Simulation summary

RPBE gives the nitrogen interstitial in PtAl in P213 (remark: not checked against measurements) a formation energy relative to that of N's most stable site (extreme Pt-rich limit, where a native defect costs no energy) of 0.00 eV, a formation energy relative to that of N's most stable site (extreme Al-rich limit, where a native defect costs no energy) of 1.01 eV and a formation energy relative to that of N's most stable site (chemical potentials midway between their two extremes) of 0.12 eV.
LAK on r2SCAN geometries gives an O atom (bonded to 4 In; 3.59 Å from the defect) at an O vacancy (charge +2; the missing O was bonded to 3 In; nearest metals In at 2.1 Å, In at 2.6 Å, In at 3.4 Å, In at 3.5 Å and In at 3.5 Å) in a-InZnO (In:Zn = 2:1) (remark: such values missed their lab check; a learned potential made the glass; the sign means little, as η is near 1) a quadrupole coupling C_Q of ¹⁷O of 2.09 MHz.
r2SCAN predicts that a Zn atom (neighbours O at 1.91, 1.98 and 2.01 Å; H at 1.74 Å; nearest metal Ga at 2.91 Å; 1.74 Å from the defect) at an O vacancy holding two H (charge +2; as one H on metal and a hydroxyl; the missing O was bonded to 2 In, 1 Ga and 1 Zn; nearest metals In at 2.0 Å, Zn at 2.1 Å, Ga at 2.3 Å, In at 2.8 Å and Zn at 3.2 Å) in amorphous form of InGaZnO4 (remark: such values missed their lab check; a learned potential made the glass; the sign means little, as η is near 1) has a quadrupole coupling C_Q of ⁶⁷Zn of -17.4 MHz and a field-gradient asymmetry η of 0.92.
r2SCAN+rVV10 gives the ligand transfer F* + Al(CH3)3 → CH3* + AlF(CH3)2, which hands CH3 to a top Zr atom (originally bonded to 6 F) on β-ZrF4(100) (1.54 nm² cell) a C-Zr distance at the transition state (a bond that the reaction forms) of 2.26 Å, a Al-F distance at the transition state (a bond that the reaction forms) of 1.76 Å, a Al-C distance at the transition state (a bond that the reaction breaks) of 2.70 Å, a F-Zr distance at the transition state (a bond that the reaction breaks) of 2.16 Å and a lower bound on the transition state's imaginary frequency of 73 cm-1.